Simulation summary

With r2SCAN with semicore states, we obtain for an In atom (bonded to 5 O at 2.06 to 2.28 Å) in amorphous indium gallium zinc oxide with an atomic ratio of In:Ga:Zn = 2:2:1 (melt-quench model no. 3, without defects) (remark: such values missed their lab check, which had only other elements; a learned potential made the glass) an indium-115 quadrupolar coupling C_Q of -197 MHz. With r2SCAN meta-GGA, we obtain for substitutional platinum on the gallium site (PtGa) in monoclinic indium gallium zinc oxide (P2/m, No. 10) (Ga/Zn row ordering, q = -1) a Ga Bader charge (mean of 2 atoms, 3.5 Å from defect centre) of 1.92 e, a net atomic charge from Bader analysis for one O atom 3.5 Å from the center of the defect of -1.30 e, an In Bader charge (mean of 2 atoms, 3.6 Å from defect centre) of 1.93 e, a Zn Bader charge (mean of 2 atoms, 3.7 Å from defect centre) of 1.32 e, an O Bader charge (mean of 2 atoms, 4.1 Å from defect centre) of -1.31 e and an O Bader charge (mean of 2 atoms, 4.3 Å from defect centre) of -1.31 e. Calculations on the gas-phase dissociative electron attachment e⁻ + SiEtCl2 → SiCl2⁻ + C2H5 with r2SCAN-D4//ωB97X-D3(BJ) (remark: not checked against measurements) yield an E_th (thermochemical, 0 K) of 0.61 eV. With optB88-vdW//rev-vdW-DF2, we obtain for CH3CHCHC(CH3)O* dissociation to CH3CCHC(CH3)O* + H* on the RhAl(110) surface exposing both Al and Rh (remark: not checked against measurements) a reaction energy E_rxn, non-interacting separate adsorbates of 0.38 eV. Calculations on Ti(CH3)Cl3 adsorbed on Si-terminated C54-TiSi2(111) with rev-vdW-DF2 (remark: some starts fell apart, so it may be short-lived) yield a ΔZPE of adsorption of 0.06 eV, a net QTAIM charge on the adsorbate of -0.90 e, a ΔWF on adsorption, 1.36 nm² per adsorbate of 0.26 eV and an ω_max of the adsorbate (harmonic) of 3028 cm⁻¹. Calculations on an O atom (bonded to 2 In and 1 Zn; to 3 In and 1 Zn without the defect; 2.79 Å from the defect) at an O vacancy (charge 0; the missing O was bonded to 3 In and 1 Ga; nearest metals Ga at 1.8 Å, In at 2.0 Å, In at 2.4 Å, In at 2.5 Å and Ga at 3.5 Å) in amorphous indium gallium zinc oxide with an atomic ratio of In:Ga:Zn = 2:1:2 with r2SCAN meta-GGA (remark: such values missed their lab check; a learned potential made the glass) yield a C_Q (e²qQ/h) of ¹⁷O of 4.09 MHz and an asymmetry parameter η of the electric field gradient tensor of 0.68. With transition-state theory on optB88-vdW//r2SCAN+rVV10 (no better than guessing on published processes), we obtain for the initial uptake of isopropoxodimethylaluminium after the inhibitor acetic acid (100 Pa; a full layer wherever it stays) on bare Ru(0001) versus amorphous Al2O3 with 7.2 OH per nm² (precursor at 10 Pa) (remark: r2SCAN+rVV10 missed its lab check on sticking probabilities; first steps on ideal surfaces, not a film's selectivity; one patch of a glass that a learned potential made; the slab has a lower form; this approach missed its lab check on selectivity; uptake on Al2O3 may be too low; uptake on Ru(0001) may be too low) a log10 of the uptake selectivity for Ru(0001) over Al2O3 (ratio of rates) at 250 °C of 5.4 and a log10 of the uptake selectivity for Ru(0001) over Al2O3 (ratio of rates) at 350 °C of 4.3. Calculations on one H2 molecule in non-crystalline SiO2 (at the bottleneck of one simulation cell, within a ring of 7 Si and 7 O, centered 2.05 Å from the nearest atom of the unperturbed glass, shortest contact H···O 2.40 Å) with r2SCAN+rVV10 (remark: a learned potential made the glass) yield a jump distance of 5.0 Å, a maximum displacement of any glass atom between the initial and final states of the hop of 0.1 Å, a diffusion barrier of that individual hop from its less stable site, with coarser settings of 0.27 eV and an energy barrier for that single jump from its lower-energy side at coarser settings of 0.37 eV. With r2SCAN+rVV10, we obtain for yttrium-doped wurtzite Al0.67Sc0.33N (16.7% of cation sites) ((0001) film, ε_xx = ε_yy = -1%, single SQS cell (Al24Sc16Y8N48)) an average Born dynamical charge of N transverse to the c axis of -2.89 e and a mean Z*_∥(N), parallel to c of -3.01 e. With r2SCAN+rVV10, we obtain for a surface Y atom (bonded to 5 O, and to O of the adsorbate; 1.0 Å below the adsorbate-free surface's top heavy atom) beside reacted MoO2Cl2 (split into ClMoO2 (on O and Y) and Cl (on Y)) on pristine bixbyite-type Y2O3(111) (adsorbed at a surface density of 0.52 × 10¹⁴ per cm²) (remark: other products may be lower) a shortest Y-O bond distance of 2.16 Å, a max. Y-O bond distance of 2.41 Å and a surface–adsorbate Y–O bond length of 2.43 Å. Calculations on the reaction Si2H6(g) → Si2H5* + H* (dissociative adsorption) at the two atoms of one dimer (bare Si and bare Si) on clean silicon (001) surface with a 2×1 reconstruction (lateral cell area of 2.36 nm²) with r2SCAN+rVV10 yield a d_Si-Si (new bond, final state) of 2.35 Å and a new H-Si bond length in the product of 1.49 Å. Calculations on the gas-phase dissociative ionization e⁻ + Sn(SH)2 → Sn(SH)⁺ + SH + 2 e⁻ with PBE0-D3(BJ)//ωB97X-D3(BJ) (remark: not checked against measurements) yield an E_th (thermochemical, 0 K) of 10.15 eV.